DFT results

CdFeO2 [I4_122] by DFT (PBE) -> DOS near E_F (about ±0.4 eV) 0.510 states/eV per atom, degree of spin polarisation around E_F -57.80 %, maximum local spin moment 2.389 μ_B
Sr3CaSi8 [C222] by DFT (PBE) (remark: doubtful) -> DOS near E_F (about ±0.4 eV) 0.286 states/eV per atom